DFT results

At the PBEsol on rescaled r²SCAN geometries level, the Cl-Cl pair (Cl on Cu's site) in Cu [Fm-3m] (108-site supercell, 2.91 Å apart, on lattice sites 2.53 Å apart, sharing 2 host neighbours) (remark: the same calculation in r2SCAN missed its lab check on indium's pairs in Cu and Ag; the interaction reaches far, so further shells and periodic images may matter) shows a binding energy E_b (positive values indicate an attractive interaction) of 0.556 eV. According to CCSD(T)//ωB97X-D3(BJ), the loss of OH from ZnCl(OH) to give ZnCl in the gas phase (remark: not checked against measurements) has a bond dissociation energy (BDE) at 0 K of 4.29 eV. At the r²SCAN+rVV10 level, the reaction 1/2 Cl2(g) → Cl(surface) on initially bare Pt(111), after adsorbing 7.5 Cl per nm² (0.80 nm² cell) (remark: this method missed its lab check; r2SCAN+rVV10's magnetism here may be an artefact) shows an average ΔE of reaction over the coverage range from zero to the present coverage of -1.50 eV and a mean ΔE_rxn from 5.0 nm⁻² up to this coverage of -1.33 eV. According to HSE, a silicon monovacancy (V_Si) in zinc-blende SiGe (ordered compound, not a random alloy, M_tot(q = -1) = 3 μB, M_tot(q = -2) = 2 μB) (remark: the spin is unsure) has a transition level ε(-/2-) measured from the VBM of 0.84 eV and a transition level ε(-/2-) measured down from the CBM of 0.25 eV.